DFT results

r2SCAN predicts that Ag5SF4 (I4/m) has an electric field gradient Vzz at S of -4.70 ×10²¹ V/m², a sulfur electric field gradient (EFG) asymmetry parameter of 0.00, a magnitude of the S quadrupole coupling constant of 7.88 MHz, a highest S NQR frequency of 3.94 MHz, an electric field gradient Vzz at F of 2.83 ×10²¹ V/m² and a fluorine electric field gradient (EFG) asymmetry parameter of 0.98.